compound  symmetry  case  functional  remark  result
Ni4PdPtRu2  Pmm2  (010)-plane biaxial strain: +2%  PET-OMAD-S (machine-learned potential)  -  strain-induced change in total energy 8.776 meV atom⁻¹; average in-plane stress (σ_xx + σ_yy)/2 (tensile > 0) 5.508 GPa
Zn2Cd4S3Te3  Cm  (001) plane strained biaxially by +1%, remaining dimensions unchanged  PET-OMat-S (machine-learned potential)  -  strain-induced change in total energy 1.881 meV atom⁻¹; average in-plane stress (σ_xx + σ_yy)/2 (tensile > 0) 1.021 GPa
Hg4SSe2Te  R3m  (10-10) plane strained biaxially by +1.5%, remaining dimensions unchanged  DFT-PBEsol  -  strain-induced change in total energy 4.279 meV atom⁻¹; average in-plane stress (σ_xx + σ_yy)/2 (tensile > 0) 1.553 GPa
M-Nb2O5  -  +2% strain along the [110] axis, no transverse cell relaxation  CHGNet 0.3.0 (machine-learned potential)  -  strain-induced change in total energy 4.318 meV atom⁻¹; σ (uniaxial, tension positive) 4.480 GPa
HfTi4N5  I4/mmm  +0.75% uniaxial strain along [110]  PET-MAD-S 1.6 (machine-learned potential)  -  strain-induced change in total energy 0.863 meV atom⁻¹; σ (uniaxial, tension positive) 3.658 GPa
MnCs2F5  P4/mmm  (001)-plane biaxial strain: +1.5%  PET-OMat-S (machine-learned potential)  not the ground state  strain-induced change in total energy 1.032 meV atom⁻¹; average in-plane stress (σ_xx + σ_yy)/2 (tensile > 0) 0.473 GPa
GaAlP2Te4Se4  P1  uniaxially strained by +0.5% along [100]  DFT-r2SCAN  -  strain-induced change in total energy 0.107 meV atom⁻¹; σ (uniaxial, tension positive) 0.224 GPa
LaCuO3  R-3c  +0.5% biaxial strain in the (0001) plane  MACE-MPA-0 (machine-learned potential)  -  strain-induced change in total energy 0.471 meV atom⁻¹; average in-plane stress (σ_xx + σ_yy)/2 (tensile > 0) 1.277 GPa
L10 AuCu  P4/mmm  -3% biaxial strain in the (100) plane  r2SCAN+SOC  doubtful  strain-induced change in total energy 6.670 meV atom⁻¹
Pb6SSeTe4  Cm  (100) plane strained biaxially by -3%, remaining dimensions unchanged  r2SCAN+rVV10  -  strain-induced change in total energy 25.25 meV atom⁻¹; average in-plane stress (σ_xx + σ_yy)/2 (tensile > 0) -4.723 GPa
SnHf2  I4/mmm  (001) plane strained biaxially by +3%, remaining dimensions unchanged  MACE-MPA-0 (machine-learned potential)  -  strain-induced change in total energy 25.92 meV atom⁻¹; average in-plane stress (σ_xx + σ_yy)/2 (tensile > 0) 5.857 GPa
stannite-type HgCu2GeS4  -  uniaxially strained by -2% along [100]  DFT-r2SCAN  -  strain-induced change in total energy 1.240 meV atom⁻¹; σ (uniaxial, tension positive) -0.983 GPa
Ti2W5  C2/m  +1.6% uniaxial strain along [010], other dimensions held  PET-OMat-S (machine-learned potential)  -  strain-induced change in total energy 4.344 meV atom⁻¹; σ (uniaxial, tension positive) 5.312 GPa
ZnPd2Pt5  I4/mmm  (100)-plane biaxial strain: +2.4%  PET-OMAD-S (machine-learned potential)  -  strain-induced change in total energy 8.979 meV atom⁻¹; average in-plane stress (σ_xx + σ_yy)/2 (tensile > 0) 3.803 GPa
stannite-type CuMn2InSe4  I-42m  +1% uniaxial strain along [110], other dimensions held  MACE-MPA-0 (machine-learned potential)  -  strain-induced change in total energy 0.546 meV atom⁻¹; σ (uniaxial, tension positive) 0.679 GPa
NiMn7  Pmmm  (001)-plane biaxial strain: +3%  SevenNet-0 (machine-learned potential)  -  strain-induced change in total energy 5.393 meV atom⁻¹; average in-plane stress (σ_xx + σ_yy)/2 (tensile > 0) 2.447 GPa
NaMg2AlSeS3  Cm  +2% biaxial strain in the (010) plane, other dimensions held  DFT-PBEsol  -  strain-induced change in total energy 5.101 meV atom⁻¹; average in-plane stress (σ_xx + σ_yy)/2 (tensile > 0) 1.824 GPa
Au2SnH8  P-1  uniaxially strained by +1.6% along [100]  rev-vdW-DF2  -  strain-induced change in total energy 0.112 meV atom⁻¹; σ (uniaxial, tension positive) 0.458 GPa
MgVO3  Cmcm  -3% biaxial strain in the (010) plane  DFT-PBEsol  doubtful: two programs disagree under PBEsol  strain-induced change in total energy 16.33 meV atom⁻¹
Mg2Sr3P4  C2/m  (100) plane strained biaxially by +2%, remaining dimensions unchanged  PET-OMat-S (machine-learned potential)  -  strain-induced change in total energy 6.972 meV atom⁻¹; average in-plane stress (σ_xx + σ_yy)/2 (tensile > 0) 2.152 GPa
In6IrO12  R-3  uniaxially strained by -0.5% along [0001]  DFT-PBEsol  -  strain-induced change in total energy 0.207 meV atom⁻¹; σ (uniaxial, tension positive) -0.904 GPa
Fe2Si  P-3m1  +1.6% strain along the [0001] axis, no transverse cell relaxation  DFT-PBEsol  -  strain-induced change in total energy 3.679 meV atom⁻¹; σ (uniaxial, tension positive) 6.954 GPa
SnPb2S3  Pmmn  (001) plane strained biaxially by +1%, remaining dimensions unchanged  PET-OMAD-S (machine-learned potential)  -  strain-induced change in total energy 2.252 meV atom⁻¹; average in-plane stress (σ_xx + σ_yy)/2 (tensile > 0) 1.399 GPa
La2MgGeO6  R-3  (0001)-plane biaxial strain: -2%  MACE-MPA-0 (machine-learned potential)  -  strain-induced change in total energy 9.915 meV atom⁻¹; average in-plane stress (σ_xx + σ_yy)/2 (tensile > 0) -6.809 GPa
AlBN2  P3m1  (0001)-plane biaxial strain: +1.5%  DFT-r2SCAN  -  strain-induced change in total energy 6.324 meV atom⁻¹; average in-plane stress (σ_xx + σ_yy)/2 (tensile > 0) 8.186 GPa
VHf2ScC4  P2/m  (010) plane strained biaxially by -4.5%, remaining dimensions unchanged  SevenNet-0 (machine-learned potential)  -  strain-induced change in total energy 81.92 meV atom⁻¹; average in-plane stress (σ_xx + σ_yy)/2 (tensile > 0) -27.80 GPa
Zr4PSe5  C2/m  (001)-plane biaxial strain: +0.8%  PET-OMat-S (machine-learned potential)  -  strain-induced change in total energy 1.155 meV atom⁻¹; average in-plane stress (σ_xx + σ_yy)/2 (tensile > 0) 0.975 GPa
PtCo4Mo  F-43m  (001)-plane biaxial strain: +1%  EAM (force field)  -  strain-induced change in total energy 1.904 meV atom⁻¹; average in-plane stress (σ_xx + σ_yy)/2 (tensile > 0) 2.389 GPa
Pd2TeSeS2  P1  (001)-plane biaxial strain: -1%  DFT-r2SCAN  -  strain-induced change in total energy 1.988 meV atom⁻¹; average in-plane stress (σ_xx + σ_yy)/2 (tensile > 0) -1.369 GPa
pyrite-type PtN2  -  (001)-plane biaxial strain: +0.8%  PET-MAD-S 1.6 (machine-learned potential)  -  strain-induced change in total energy 2.681 meV atom⁻¹; average in-plane stress (σ_xx + σ_yy)/2 (tensile > 0) 5.685 GPa
Mg3MnO4  Pmmm  +0.8% biaxial strain in the (010) plane  rigid-ion Morse (force field)  -  strain-induced change in total energy 1.160 meV atom⁻¹; average in-plane stress (σ_xx + σ_yy)/2 (tensile > 0) 2.313 GPa
VTiN2  R-3m  uniaxially strained by -2.4% along [11-20]  GFN1-xTB (tight binding)  -  strain-induced change in total energy 3.252 meV atom⁻¹; σ (uniaxial, tension positive) -6.145 GPa